RPBE gives a Ti adatom on bare TiN(100) (remark: the same calculation in r2SCAN+rVV10 missed its lab check on barriers; the program warned about an electronic state) a hopping diffusion barrier in the easiest direction of 0.289 eV.
r2SCAN+rVV10 gives a single Ir adatom on Ir(111) with a quarter monolayer of Cl (remark: not checked against measurements; the adatom is metastable, as it's lower once it enters or rearranges the surface; it may sink or react before it hops; the slab's magnetism may be an artefact; the added element's arrangement is assumed) a hopping diffusion barrier in the easiest direction of 0.395 eV.
DFT-PBEsol predicts that a single Ru adatom on Cu(111) with Pd in a quarter of its top layer (remark: not checked against measurements; the added element's arrangement is assumed) has a hopping diffusion barrier in the easiest direction of 0.248 eV.
DFT-PBEsol predicts that a single Mn adatom on the Al(111) surface (remark: the same calculation in r2SCAN+rVV10 missed its lab check on barriers) has a hopping diffusion barrier in the easiest direction of 0.043 eV.
RPBE gives a single Co adatom on Ru(0001) with Ta in a quarter of its top layer (remark: not checked against measurements; the added element's arrangement is assumed) a hopping diffusion barrier in the easiest direction of 0.492 eV.
DFT-PBEsol predicts that a Si adatom on bare AlN(101̄0) (remark: the same calculation in r2SCAN+rVV10 missed its lab check on barriers) has a hopping diffusion barrier in the easiest direction of 0.221 eV and a hopping diffusion barrier in the second easiest direction of 2.014 eV.
DFT-PBEsol gives a single Ru adatom on Au(100) (remark: the same calculation in r2SCAN+rVV10 missed its lab check on barriers; the adatom is metastable, as it's lower once it enters or rearranges the surface) a hopping diffusion barrier in the easiest direction of 1.395 eV and a barrier for exchange with a surface atom of 0.274 eV.
r2SCAN+rVV10 gives a Mo adatom on a pseudomorphic monolayer of Nb on Mo(110) (remark: not checked against measurements; the added element's arrangement is assumed) a hopping diffusion barrier in the easiest direction of 0.301 eV.
RPBE gives a single adsorbed iridium atom on a pseudomorphic iridium double layer supported on Rh(111) (remark: not checked against measurements; functionals disagree on its spin; the added element's arrangement is assumed) a hopping diffusion barrier in the easiest direction of 0.314 eV.
r2SCAN+rVV10 gives one W adatom on W(110) with substitutional Pb at x = 0.25 in the first atomic layer (remark: not checked against measurements; the adatom is metastable, as it's lower once it enters or rearranges the surface; it may sink or react before it hops; the added element's arrangement is assumed) a hopping diffusion barrier in the easiest direction of 2.269 eV and a barrier for exchange with a surface atom of 1.671 eV.
r2SCAN+rVV10 predicts that an isolated Fe adatom on graphene (remark: this method missed its lab check on barriers; functionals disagree on its spin) has a hopping diffusion barrier in the easiest direction of 0.077 eV.
DFT-PBEsol predicts that a single Cu adatom on Ta(110) with W in a quarter of its top layer (remark: not checked against measurements; the added element's arrangement is assumed) has a hopping diffusion barrier in the easiest direction of 0.527 eV.
r2SCAN+rVV10 gives a single Mg adatom on bare θ-TaN(0001), ending in Ta (remark: this method missed its lab check on barriers; the slab's magnetism may be an artefact) a hopping diffusion barrier in the easiest direction of 0.152 eV.
r2SCAN+rVV10 gives a W adatom on bare GaN(101̄0) (remark: this method missed its lab check on barriers; a lower site may have been missed; the adatom is metastable, as it's lower once it enters or rearranges the surface; it may sink or react before it hops; assumes that the spin changes freely along the path; functionals disagree on its spin) a hopping diffusion barrier in the easiest direction of 1.123 eV and a hopping diffusion barrier in the second easiest direction of 2.909 eV.
DFT-PBEsol predicts that a single Ag adatom on one layer of pseudomorphic Ag on Pt(111) (remark: not checked against measurements; the added element's arrangement is assumed) has a hopping diffusion barrier in the easiest direction of 0.062 eV.
RPBE gives a single B adatom on the Co(0001) surface (remark: the same calculation in r2SCAN+rVV10 missed its lab check on barriers) a hopping diffusion barrier in the easiest direction of 0.133 eV.
r2SCAN+rVV10 predicts that a single adatom of Pb on a one-layer-thick MoS₂ sheet (remark: this method missed its lab check on barriers) has a hopping diffusion barrier in the easiest direction of 0.160 eV.
RPBE predicts that a single Ru adatom on the Ag(100) surface (remark: the same calculation in r2SCAN+rVV10 missed its lab check on barriers) has a hopping diffusion barrier in the easiest direction of 0.751 eV and a barrier for exchange with a surface atom of 0.330 eV.
r2SCAN+rVV10 gives a single adatom of Ru on a one-layer-thick WSe₂ sheet (remark: this method missed its lab check on barriers) a hopping diffusion barrier in the easiest direction of 0.920 eV.
r2SCAN+rVV10 predicts that a single H adatom on clean Si(100)-p(2×2) with buckled dimers (remark: this method missed its lab check on barriers; the search for paths was incomplete) has a hopping diffusion barrier in the easiest direction of 1.766 eV and a hopping diffusion barrier in the second easiest direction of 1.979 eV.
rev-vdW-DF2 predicts that a single Au adatom on bare β-Si3N4(0001) (remark: the same calculation in r2SCAN+rVV10 missed its lab check on barriers; the surface is metastable, as it has a lower form) has a hopping diffusion barrier in the easiest direction of 1.451 eV.
rev-vdW-DF2 predicts that an individual rhodium atom on otherwise adsorbate-free W₂N(001) with a tetragonal β-Mo₂N-type lattice (remark: the same calculation in r2SCAN+rVV10 missed its lab check on barriers; the surface is metastable, as it has a lower form) has a hopping diffusion barrier in the easiest direction of 1.193 eV and a hopping diffusion barrier in the second easiest direction of 1.256 eV.